Formula & Space group & Case & Functional & Remark & Electron band mass [m₀] \\
\hline
Mg2Cu4SiGeS6Se2 & Cm & - & r²SCAN & - & 0.28 \\
CuInW2S8 & C2/c & - & r²SCAN & - & 0.48 \\
Mg2NaAlSe4 & I-42m & - & EV93 & - & 0.25 \\
orthorhombic TaLaN2O & Fmmm & +3% uniaxial strain along [100] & vdW-DF-cx & - & 0.34 \\
GeSi5 & P2/c & +1% biaxial strain in the (001) plane & GFN1-xTB (tight binding) & - & 0.31 \\
triclinic ZnCd2SnSe4 & P1 & - & TM & - & 0.54 \\
hexagonal AlNaAsH & P63mc & - & r²SCAN & - & 0.34 \\
hexagonal Ge2Bi2Te5 & P-3m1 & -0.8% biaxial strain in the (0001) plane & DFT-LDA & doubtful & 0.09 \\